| formula | symmetry | theory | ΔE_mix vs. Cc AgInSTe and Cc AgInSeTe [meV/atom] | maximum zone-centre phonon frequency ω_max of the modelled cell [cm⁻¹] |
|---|---|---|---|---|
| ordered AgInSe0.5S0.5Te | No. 1 | LDA | 0.275 | 293.8 |